BBr3 + SiH4 → BBr2SiH3 + HBr (silylation, gas phase) by r²SCAN-D4//ωB97X-D3(BJ) (remark: not checked against measurements) → 298 K activation enthalpy for the singlet channel measured from the separated-reactant asymptote 129.4 kJ mol⁻¹
gas-phase dissociative electron attachment e⁻ + BMe(OtBu) → B(OtBu) + CH3⁻ by r²SCAN-D4//ωB97X-D3(BJ) (remark: not checked against measurements) → minimum energy thermochemically required for the reaction at 0 K 2.63 eV
gas-phase dissociative electron attachment e⁻ + InMe2(NH3) → InMe2⁻ + NH3 by CCSD(T)//ωB97X-D3(BJ) (remark: not checked against measurements) → minimum energy thermochemically required for the reaction at 0 K -0.81 eV
amorphous Si2N2O (1.7 NH2/nm², 3.4 OH/nm², 3.4 NH/nm²), reaction N-H* + Ru(EtCp)2 → N-Ru(EtCp)* + EtCpH (Ru(EtCp)2 = bis(ethylcyclopentadienyl)ruthenium), lateral cell area 1.18 nm², under 10 Pa of gas by transition-state theory on HSE06-D3(BJ)//r²SCAN+rVV10 (remark: r2SCAN+rVV10 missed its lab check on sticking probabilities; its edge-sharing tetrahedra may be unusually reactive; one patch of a glass that a learned potential made; the slab has a lower form; with estimated vibrations) → Arrhenius activation energy E_a with the adsorbed state as initial state, T = 250 °C 2.30 eV, log10[k(250 °C)/s⁻¹] for the adsorbed precursor state reacting -10.2, log10 of the backward rate constant (s⁻¹) at 250 °C 8.7, log10 of the reactive uptake coefficient at 250 °C -19.3
interstitial boron just below the ruthenium (0001) surface, B coverage of 1.7 atoms/nm², most favorable site at most 2.15 Å beneath the surface by rev-vdW-DF2 (remark: this method missed its lab check on pure metals) → formation energy of absorbed B from gas-phase BH3 with 3/2 H2(g) as by-product (negative means exothermic) -0.38 eV, E − E(B on surface) 0.73 eV
SiOCH model surface of methylated a-SiO2 (2.8 Si-CH3/nm², 1.4 OH/nm²), reaction O-H* + SiHCl3 → O-SiHCl2* + HCl, lateral cell area 1.45 nm², under 10 Pa of gas by transition-state theory on optB88-vdW//r²SCAN+rVV10 (remark: r2SCAN+rVV10 missed its lab check on sticking probabilities; a higher saddle may lie on the way; one patch of a glass that a learned potential made; the slab may have a lower form) → log10 of the net rate per site in s⁻¹ at 150 °C, ignoring competing reactions -4.8, log10 of the net rate per site in s⁻¹ at 250 °C, ignoring competing reactions -4.1, log10 of the net rate per site in s⁻¹ at 350 °C, ignoring competing reactions -3.5, log10 of the net rate per site in s⁻¹ at 450 °C, ignoring competing reactions -3.1
gaseous SiCpH, name: (cyclopentadienyl)hydridosilicon by binary-encounter-Bethe (BEB) theory on Hartree-Fock orbitals with an ωB97M-V threshold (remark: not checked against measurements) → Maxwellian EII rate coefficient at kT_e = 2 eV 9.4e-16 m³/s, Maxwellian EII rate coefficient at kT_e = 3 eV 5.7e-15 m³/s, Maxwellian EII rate coefficient at kT_e = 5 eV 2.9e-14 m³/s, Maxwellian EII rate coefficient at kT_e = 10 eV 1.2e-13 m³/s
lead-doped tetragonal Hf0.5Zr0.5O2 (space group P42/nmc) with Pb on 3.12% of its cation sites and compensating vacancies on 1.56% of its O sites, zero pressure, one Zr16Hf15PbO63 SQS by r2SCAN meta-GGA (remark: not checked against measurements; the tetragonal cell is distorted, and is tetragonal only on average; the cell is held, and may deform if free) → ε_∞ (mean) 4.93
reaction Ir(EtCp)(cod)(g) + 30 H2O(g) → Ir(s) + 15 CO2(g) + 81/2 H2(g), cod: 1,5-cyclooctadiene by r²SCAN+rVV10//rev-vdW-DF2 (remark: this method missed its lab check, putting depositions too far uphill) → reaction energy (electronic) 17.59 eV, Gibbs reaction energy at 200 °C, all gases at 1 bar each -2.40 eV, Gibbs reaction energy at 300 °C, all gases at 1 bar each -5.07 eV, Gibbs reaction energy at 400 °C, all gases at 1 bar each -7.84 eV
InGaZnO4 in a low-density amorphous state at 4.75 g/cm³, H atom (neighbours In at 2.28 Å (which has 5 O); nearest O at 1.90 and 2.48 Å) with the most spin in its sphere at an O vacancy holding two H (charge +1; as two H on metals; the missing O was bonded to 2 In and 1 Ga; nearest metals Ga at 1.7 Å, In at 2.0 Å, In at 2.4 Å, Ga at 3.3 Å and Zn at 3.9 Å) by LAK on r²SCAN geometries (remark: a learned potential made the glass; the structure isn't a minimum in HSE06; this form is never the stable one in HSE06) → s contribution to the local spin moment in the PAW sphere 0.283 electrons
transition state of the gas-phase ligand exchange Al(CH3CH(CH3)O)(CH3)2 + Si2H6 → AlH(CH3CH(CH3)O)(CH3) + CH3SiH2SiH3, singlet PES by ωB97X-D3(BJ) → magnitude of ν_imag 349 cm-1, d(Al–Si) of the additional bond between the reactants 2.59 angstrom, Mayer bond order of the additional Al–Si bond between the two reactants 0.29, sum of Hirshfeld charges on the atoms of the first reactant 0.07 e
the reaction CHCHCHCC* → CCHCHCC* + H* on Mo/N-terminated β-Mo2N(001) by rev-vdW-DF2 (remark: not checked against measurements) → reaction energy relative to isolated adsorbed species, without coadsorbate interactions 0.24 eV
gaseous COF2⁺, doublet, cation of: carbonyl fluoride by ωB97X-D3(BJ) → zero-point vibrational energy 0.378 eV
Se–I pair (neutral atoms, isolated), lowest state found, V(r)/(Z_1Z_2e²/4πε_0r) by scalar-relativistic r²SCAN (remark: not checked against measurements) → V(r)/[Z₁Z₂e²/(4πε₀r)] at a separation of 0.3 Å 0.123, V(r)/[Z₁Z₂e²/(4πε₀r)] at a separation of 0.35 Å 0.0973, V(r)/[Z₁Z₂e²/(4πε₀r)] at a separation of 0.4 Å 0.0778, V(r)/[Z₁Z₂e²/(4πε₀r)] at a separation of 0.45 Å 0.0616, V(r)/[Z₁Z₂e²/(4πε₀r)] at a separation of 0.5 Å 0.0499, V(r)/[Z₁Z₂e²/(4πε₀r)] at a separation of 0.6 Å 0.0342
gas-phase reaction Si(vinyl)(OMe)3 → SiH(OMe)3 + C2H2 by PBE0-D3(BJ) (remark: not checked against measurements) → single-step barrier height in enthalpy at 298 K 373.0 kJ mol⁻¹, one-step activation entropy at 298 K and 1 bar -16 J/(mol K)
bcc Mo(110) / fluorite PtAl2(110) junction, layers listed bottom to top, 14:4 commensurate supercell, up to 2.5% strain, close-packed directions misaligned by 14° between successive crystals by LAK + Landauer transport (remark: the same calculation in r2SCAN missed its lab check on sharp joins of pure metals; an idealized interface) → resistance–area product (RA) 1.69 fΩ m², average reflection probability R for electrons incident from the lower Mo side 66.8 %, R̄ for electrons incident from the upper PtAl2 58.7 %, ballistic Landauer conductance per unit area 0.3716 ×10¹⁵ S/m²